monoclinic CuAl (space group C2/m), antisite copper on the aluminum sublattice, Al(4i) site with d_NN = 2.43 Å (to Cu), cell angle β = 125° / RPBE + defect scattering theory (remark: not checked against measurements) / direction-averaged residual resistivity per atomic percent in the dilute limit 2.89 μΩ cm per at.%